First-principles data

Within TASK, the (001) facet of monoclinic MgAgF4 (P21/c) (13.5 Å thin film) is found to have a density of states within about 0.2 eV of the Fermi level of 0.584 states/eV per atom. Within r2SCAN+rVV10, Ni_Cu in orthorhombic SrYCuSeTe2 (Cmcm) (1 out of 6) is found to have a net spin moment of the cell of 1 μB and a largest spin moment on one atom of 0.881 μB.